amorphous InGaZnO4, In atom (neighbours O at 2.07, 2.09, 2.18, 2.23 and 2.59 Å; H at 1.83 Å; nearest metal Ga at 3.11 Å; 1.83 Å from the defect) at interstitial H (charge -1; as H on metal; nearest metals In at 1.8 Å, Zn at 2.0 Å, In at 2.2 Å, In at 2.7 Å and Zn at 2.8 Å)
functional: r2SCAN meta-GGA
remark: such values missed their lab check, which had only other elements; a learned potential made the glass; usually not the lowest form at this charge; the sign means little, as η is near 1
quadrupole coupling C_Q of ¹¹⁵In: 283 MHz
field-gradient asymmetry η: 0.91